First-principles data

We ran PBEsol on Hf2WN3 [I4/mmm] and found that its lowest optical phonon at the zone centre (negative if imaginary) is 77.37 cm⁻¹.
We ran PBEsol on Cs4Br2IClF4 [Amm2] and found that its lowest optical phonon at the zone centre (negative if imaginary) is 31.63 cm⁻¹, its mean electronic relative permittivity is 2.943 and its long-wavelength refractive index (mean over directions) is 1.715.
When CaSnAs2 [I-42d] is calculated with r²SCAN+D3(BJ)-ATM, the lowest optical phonon at the zone centre (negative if imaginary) is 62.33 cm⁻¹.
We ran PET-OMat-S (machine-learned potential) on LiVTe2 [P63/mmc] and found that its lowest optical phonon at the zone centre (negative if imaginary) is 34.12 cm⁻¹.